Computed values

HfZrO4 [Pc], W on Hf's site, polar orthorhombic phase, Hf and Zr in alternate (001) planes, charge +1, spin 1/2, about C1 symmetry, nucleus: Zr with 7 O at 2.02 to 2.27 Å, 3.42 Å from the atom with the most spin
functional: r2SCAN on HSE06 geometries
remark: not checked against measurements; the sign means little, as η is near 1
quadrupole interaction constant eQV_zz/h for zirconium-91: 24.7 MHz

monoclinic ZrO₂ [No. 14], defect pair of Ga replacing Zr and an O-site vacancy, charge 0, spin 1/2, on the O site with 3 Zr at a mean 2.09 Å, about C1 symmetry, nucleus: Zr with 6 O at 2.04 to 2.26 Å, with the most spin
functional: HSE06
remark: not checked against measurements; this charge is never the stable one
quadrupole interaction constant eQV_zz/h for zirconium-91: -54.5 MHz
EFG asymmetry parameter η: 0.55